Calculated properties

| Formula | Space group | Theory | Remark | Energy relative to the composition-weighted average of Be2Zn3CdSe4Te2 and Be2Zn3CdS4Te2 in their P1 forms [meV atom⁻¹] |
|---|---|---|---|---|
| Be2Zn3CdSeS3Te2 | P1 | WC | doubtful: it includes the strain energy of another functional's geometry | 8.444 |
| Be2Zn3CdSe2S2Te2 | P1 | WC | doubtful: it includes the strain energy of another functional's geometry | 9.747 |